Computed values

At the RPBE level, Si3N4 (silicon nitride) (P63/m, hexagonal) (β-Si3N4-type phase, tensile loading in the [2-1-13] direction, all other stresses zero) shows a tensile Cauchy stress σ at a strain of 1% of 2.86 GPa, a tensile Cauchy stress σ at a strain of 2.5% of 7.15 GPa, a tensile Cauchy stress σ at a strain of 5% of 14.2 GPa, a tensile Cauchy stress σ at a strain of 7.5% of 20.9 GPa, a tensile Cauchy stress σ at a strain of 10% of 27.2 GPa and a tensile Cauchy stress σ at a strain of 12.5% of 32.8 GPa. At the PBEsol on HSE06 geometries level, an O vacancy with added 2 F (charge +2; 0.9 Å into the amorphous HfO2 from the interface; nearest its centre are O at 0.8 Å, Hf at 1.8 Å and F at 1.9 Å) in a stack of amorphous HfO2 film on amorphous InGaZnO4 (remark: atoms' shifts narrowly missed their lab check; one small model of the interface; includes a wider rearrangement of the stack; atoms move off their sites) shows an initial-state shift in the 4f binding energy of one hafnium atom caused by the defect centered 3.1 Å away of 0.30 eV, an initial-state shift in the 1s binding energy of one oxygen atom caused by the defect centered 3.5 Å away of -0.19 eV, an initial-state shift in the 1s binding energy of one oxygen atom caused by the defect centered 3.6 Å away of 0.74 eV, an initial-state shift in the 1s binding energy of one oxygen atom caused by the defect centered 3.7 Å away of 0.13 eV, an initial-state shift in the 4f binding energy of one hafnium atom caused by the defect centered 3.8 Å away of -0.03 eV and a defect-induced O 1s BE shift without final-state effects (one atom 4.0 Å from the defect center, lower signed value of the 2 site types there) of -0.45 eV. At the DFT (r2SCAN) level, a Ga atom (neighbours O at 1.81, 1.84, 1.85 and 1.86 Å; nearest metal Ga at 2.84 Å; 2.88 Å from the defect) at interstitial H (charge 0; as unbonded H; nearest metals Ga at 2.2 Å, Ga at 2.9 Å, Ga at 3.0 Å, Ga at 3.1 Å and Ga at 3.1 Å) in amorphous oxide of In and Ga in the atomic ratio 1:5 (remark: a learned potential made the glass; this form is never the stable one in HSE06) shows a s-orbital spin population in the atom's PAW sphere of -0.001 electrons, a spin-up minus spin-down p occupancy of the atom's PAW sphere of -0.002 electrons and a d spin density integrated over the atom's PAW sphere of 0.001 electrons. At the RPBE level, the Si self-interstitial in W5Si3 (pentatungsten trisilicide) (I4/mcm, tetragonal) (remark: the same calculation in r2SCAN missed its lab check on diffusion in compounds) shows an Em in the basal plane of 1.20 eV, an activation enthalpy of diffusion perpendicular to c, ΔHf + ΔHm, at stoichiometry and 300 °C of 6.28 eV, a migration barrier along c of 0.10 eV and a defect formation energy plus migration barrier along the c axis, stoichiometric crystal at 300 °C of 5.18 eV. At the HSE06 on r2SCAN geometries level, an O atom (bonded to 1 In and 3 Zn; 2.91 Å from the defect) at an O vacancy holding one H (charge -1; as H on metal; the missing O was bonded to 4 Zn; nearest metals Zn at 1.5 Å, Zn at 1.7 Å, In at 2.1 Å, Zn at 2.7 Å and Zn at 3.3 Å) in amorphous In-Ga-Zn-O (In:Ga:Zn = 1:1:4) (remark: such values missed their lab check; a learned potential made the glass; it may ionize in a larger cell; metals trap two of the electrons, and in HSE06 such forms are almost never as stable as charge +1; the sign means little, as η is near 1) shows a ¹⁷O quadrupolar coupling constant C_Q of 2.94 MHz. According to ωB97M-V//ωB97X-D3(BJ), gaseous CClI2⁻ (anion of: chlorodiiodomethyl radical) has a ground-state multiplicity of 1. At the LDA on r2SCAN+rVV10 geometries level, a vacancy of O at the head-to-tail 90° domain wall on (011) in polar orthorhombic (Pca21) HfO2 (a twin that exchanges b and c, by the operation (a,c,b), charge +2, defect at (0.25, 0.75, 0.75) of the non-polar parent's cell, 3-fold O site, one defect per 74 Å² of wall, wall moving with oxygen staying in its cation tetrahedron) (remark: not checked against measurements) shows a clean-wall barrier for an equal wall area of 0.088 eV. At the harmonic transition-state theory on rev-vdW-DF2 level, the reaction MoO2(acac)2* → MoO(acac)2* + O* on Mo(110) precovered with 9.1 H per nm² (1.75 nm² cell, acac: acetylacetonate) (remark: this method missed its lab check on clean surfaces' barriers; the barrier may be too high, as the path starts above the reactants' lowest state; only an estimate, as no saddle converged; may be too fast, as any rise to the separated fragments isn't counted) shows a log10 of the forward rate constant in s⁻¹ at 200 °C of 6.1, a log10 of the forward rate constant in s⁻¹ at 300 °C of 7.3, a log10 of the forward rate constant in s⁻¹ at 400 °C of 8.1 and a log10 of the reactive sticking coefficient at 300 °C, neglecting site blocking by the layer of 0.0. According to ωB97M-V//ωB97X-D3(BJ), gaseous MoF4⁻ (quartet, anion of: molybdenum tetrafluoride) (remark: the doublet is spin-contaminated, so the true gap may differ much) has an electronic energy of the doublet relative to the quartet of 0.44 eV. According to r2SCAN+rVV10, P42/nmc tetragonal Hf0.5Zr0.5O2 containing 6.25% silicon on the metal sites (epitaxially strained to the (001) plane of the polar phase at +1% biaxial strain, in its own lowest-energy orientation, single Hf15Zr15Si2O64 SQS) (remark: the tetragonal cell is distorted, and is tetragonal only on average) has an effective coordination of Si atoms of 4.0, a mean bond length around Si of 1.670 angstrom, an effective coordination of Hf atoms of 6.1, a mean bond length around Hf of 2.112 angstrom, an effective coordination of Zr atoms of 6.4 and a mean bond length around Zr of 2.142 angstrom. According to ωB97M(2)//PBE0-D3(BJ), the gas-phase reaction [Cu(NH2)]2 → 2 Cu(NH2) (remark: not checked against measurements) has an enthalpy of dissociation at 298 K of 261.6 kJ mol⁻¹. According to PBE0-D3(BJ)//ωB97X-D3(BJ), gaseous RhF(OH)⁻ (triplet, anion of: fluoro(hydroxo)rhodium) (remark: the singlet is spin-contaminated, so the true gap is probably about twice this) has a S–T gap E_singlet − E_triplet (without ZPVE) of 0.38 eV. At the DFT (r2SCAN) level, a vacant O site near the interface of (001)-oriented monoclinic ZrO2 on amorphous SiO2 (mixed Si/Zr coordination (1 Si, 1 Zr), 0.6 Å inside a-SiO2 from interface 1) (remark: one site in one model; the same calculation in HSE06 missed its lab check) shows a +2/0 transition energy with respect to the valence-band top of monoclinic ZrO2 of 3.45 eV. According to rev-vdW-DF2, the reaction Ru(EtCp)(dmpd)* → Ru(dmpd)* + (EtCp)* on Ru(0001) precovered with 1.3 (EtCp) per nm² (1.59 nm² cell, dmpd: 2,4-dimethylpentadienyl) (remark: this method missed its lab check on clean surfaces' barriers; any barrier to entering the layer is left out; DFT didn't follow the whole path; the saddle is mainly another motion than the bond's breaking) has an Ea,app (from the gas-phase reactant) of -0.03 eV. At the PBE0-D3(BJ) level, the gas-phase reaction SiH3N(C(CH3)(NCH3))(CH3) → HMe-amd + SiH2 (HMe-amd: N,N'-dimethylacetamidine) (remark: not checked against measurements) shows a ΔH_298K of reaction of 282.4 kJ mol⁻¹ and an entropy of reaction at 298 K and 1 bar of 158 J/(mol K). At the ωB97M(2)//PBE0-D3(BJ) level, the gas-phase reaction Mo2Br8 → 2 MoBr4 (remark: not checked against measurements; a ground state's spin is unsure) shows a ΔH_diss(298 K) of 55.8 kJ mol⁻¹. According to HSE06-D3(BJ)//r2SCAN+rVV10, the reaction O-H* + MoO2Cl2 → O-MoO2Cl* + HCl (first ligand exchange) on Si(100)-(2×1) with 0.5 ML OH and 0.5 ML H, one of each per dimer, every OH on the same side of the dimer row (surface cell area 1.18 nm²) (remark: not checked against measurements) has a ΔE_ads before reaction (negative if bound) of -1.05 eV, an overall reaction energy, from separated reactants to separated products of -0.33 eV, a ΔE_rxn from the separated reactants to the adsorbed products, prior to desorption of -0.46 eV and a desorption energy of the gaseous product of 0.12 eV. According to PBE0-D3(BJ)/SMD//B3LYP-D4, HF-assisted hydrolysis of the Si–N bond in the silicon nitride cluster model SiF3-NHSiH3 in aqueous solution (microsolvated by 3 extra waters, 1 mol/L etchant, associative route) (remark: this method missed its lab check; in ωB97M-V/SMD it lies below a neighboring minimum, so is no barrier from that side; the vibrations don't confirm a saddle) has a ΔG_TS1 relative to the sum of the isolated reactants (Si–O bond making, T = 25 °C) of 30.1 kJ mol⁻¹. At the DFT-PBEsol level, the band of the Ge-H stretch of GeH bonded to three Ge (one mode per cell) at the reacting site before the step Ge-H* + SiMe3(NMe2) → Ge-SiMe3* + HNMe2 on H-terminated Ge(100)-(2×1) (one H per dimer atom) (1.3 nm² supercell) (remark: not checked against measurements; rough, from few k-points) shows an in-plane infrared intensity Ix + Iy per cell of 38 km/mol. According to DFT (r2SCAN), an O atom (bonded to 4 Zn; 2.44 Å from the defect) at interstitial H (charge -1; as a hydroxyl; nearest metals Zn at 2.4 Å, Zn at 2.6 Å, Zn at 2.7 Å, Zn at 2.7 Å and Zn at 2.9 Å) in amorphous oxide of In and Zn in the atomic ratio 1:1 (remark: such values missed their lab check; a learned potential made the glass; it may ionize in a larger cell; metals trap two of the electrons, and in HSE06 such forms are almost never as stable as charge +1; includes a lasting rearrangement of the glass) has a ¹⁷O quadrupolar coupling constant C_Q of 2.09 MHz and an asymmetry parameter of the nuclear quadrupole interaction of 0.19. According to r2SCAN+rVV10, tricarbonyl(trimethylenemethane)ruthenium adsorbed on a full inhibitor layer of benzotriazole (bound by benzotriazole + OH* → C6H4N3* + H2O; 2.1 per nm²) on a-SiO2 with an OH site density of 4.1 sites/nm² (1.45 nm² surface unit cell) (remark: one patch of a glass that a learned potential made; the slab has a lower form) has a d(H_mol···N_inh), shortest of 2.51 angstrom, a h(Ru) of the precursor above the uppermost heavy atom of the unperturbed layer of -0.3 angstrom and a net Bader charge of the adsorbed molecule of -0.02 e. At the LAK on r2SCAN geometries level, an O atom (bonded to 2 Ga and 1 Zn at 1.83 to 1.99 Å) (the lower in coupling of 2 such) in low-density amorphous structure of InGaZnO4 at 4.75 grams per cubic centimetre (quenched sample no. 1, free of defects) (remark: such values missed their lab check; a learned potential made the glass) shows a ¹⁷O quadrupolar coupling constant C_Q of 4.44 MHz. According to DFT (r2SCAN), the La vacancy on the La termination of C15-phase Al2La(331) (bulk-terminated, minimum-surface-energy termination) (remark: this method missed its lab check on pure metals' adatoms; this ideal face wouldn't be stable in equilibrium) has an energy barrier to migration parallel to [-110] of 1.91 eV and an E_f + Em, diffusion ∥ [-110], stoichiometric, 300 °C of 2.91 eV. According to PBEsol on rescaled r2SCAN geometries, a freestanding 0.59-nm-thick (101)-oriented thin film of MoSi2 (molybdenum disilicide) (I4/mmm, tetragonal) (6 atomic layers, Si termination top and bottom, bulk-truncated d12(Si–Mo) = 0.99 Å, ordered F adatoms (7.4 nm⁻²) on the top face only, 300 K, I ∥ [1-1-1]) (remark: not checked against measurements) has a width-normalized ballistic conductance of 2.79 G₀/nm, a ballistic conductance per unit cross-sectional area of 0.365 ×10¹⁵ S/m², a specific ballistic conductance (G/A) divided by its bulk value of 2.35, a σ/σ_bulk (same constant τ) of 1.31 and a ballistic conductance relative to the clean film along the same crystal direction of 0.616. At the PBEsol on HSE06 geometries level, the model's 4 Sn atoms bonded to five O in the rutile SnO2 in a stack of amorphous SiO2 on rutile SnO2(101) (remark: atoms' shifts narrowly missed their lab check; one small model of the interface) shows a mean initial-state Sn 3d binding-energy shift (relative to the mean line inside the rutile SnO2) of 0.52 eV, a lowest initial-state Sn 3d binding-energy shift (relative to the mean line inside the rutile SnO2) of 0.00 eV and a highest initial-state Sn 3d binding-energy shift (relative to the mean line inside the rutile SnO2) of 0.77 eV. According to optB88-vdW//rev-vdW-DF2, an adlayer of atomic Si on Si-terminated CoSi2(111) (1.12 nm² cell) (remark: not checked against measurements) has an E_f per adsorbate at 0.9 nm⁻² (average, referenced to SiH4(g) and H2(g)) of -0.08 eV, an E_f per adsorbate at 16.1 nm⁻² (average, referenced to SiH4(g) and H2(g)) of -0.21 eV and an E_f per adsorbate at 21.5 nm⁻² (average, referenced to SiH4(g) and H2(g)) of 0.33 eV. According to HSE06 on r2SCAN geometries, GaN (P63mc) with Si on 2.78% of the N sites (1.2×10²¹ cm⁻³) (periodic array of neutral dopants, at the undoped r2SCAN lattice, no spin-orbit coupling) (remark: not checked against measurements; the valence band edge is ill-defined) has a theoretical mean energy of the lowest minority-spin impurity band in the gap (above the valence band edge) of 0.83 eV, a theoretical bottom of the lowest minority-spin impurity band in the gap (above the valence band edge) of 0.75 eV, a theoretical top of the lowest minority-spin impurity band in the gap (above the valence band edge) of 0.86 eV, an occupancy f of the lowest minority-spin impurity band (IB) in the gap of 100 %, a share on Si of the lowest minority-spin impurity band in the gap of 23 % and a percentage of the lowest-energy minority-spin dopant-induced gap band residing on atoms next to silicon of 28 %. At the optB88-vdW//rev-vdW-DF2 level, cyclo[C(CF3)CHC(CF3)OSiHO]* → cyclo[C(CF3)CHC(CF3)OSiO]* + H* on Ir(211) (remark: not checked against measurements) shows a reaction energy at infinite separation of the adsorbed species of -0.55 eV. According to r2SCAN+rVV10, P21/c HfO2 with 6.25% of the cations replaced by Sc, charge-balanced by O vacancies at 1.56% site concentration (epitaxially strained to the (111) plane of the polar phase at +2% biaxial strain, in its own lowest-energy orientation, single Hf30Sc2O63 SQS) has a crystal volume per cation-sublattice site of 33.16 Å3 and a half the trace of the in-plane stress tensor (tensile positive) of -2.8 GPa. According to scalar-relativistic r2SCAN, the sodium–scandium neutral-atom pair in isolation (lowest electronic state found, head-on collision, vs. center-of-mass energy) (remark: not checked against measurements) has a distance of closest approach r0 at E = 1 eV of 2.097 angstrom, a distance of closest approach r0 at E = 3 eV of 1.799 angstrom, a distance of closest approach r0 at E = 10 eV of 1.469 angstrom, a distance of closest approach r0 at E = 30 eV of 1.183 angstrom, a distance of closest approach r0 at E = 100 eV of 0.860 angstrom and a distance of closest approach r0 at E = 300 eV of 0.608 angstrom. According to DFT (r2SCAN), an In atom (bonded to 5 O; 3.88 Å from the defect) (the higher in coupling of 2 such) at an O vacancy holding one H (charge +1; as H on metal; the missing O was bonded to 1 In, 1 Ga and 2 Zn; nearest metals In at 1.9 Å, Zn at 2.0 Å, Zn at 2.1 Å, Ga at 2.2 Å and Ga at 3.6 Å) in amorphous In-Ga-Zn-O (In:Ga:Zn = 2:1:1) (remark: such values missed their lab check, which had only other elements; a learned potential made the glass; the sign means little, as η is near 1) has a C_Q (e²qQ/h) of ¹¹⁵In of 253 MHz and an asymmetry parameter of the nuclear quadrupole interaction of 0.91. At the r2SCAN+rVV10 level, the (010) face of orthorhombic NiSi (Pnma, b shortest), initially bare, with hydrogen adsorbed at an areal density of 28.3 atoms nm⁻² (surface unit cell of 1.13 nm²) (remark: a rebuilt layer, which a real surface needn't reach; the starting surface has a lower form) shows a ⟨q_Bader⟩, added H, CN_Ni = 2 of -0.28 e and a r(H-Ni), average bond length for added H atoms bonded to 2 Ni of 1.632 angstrom.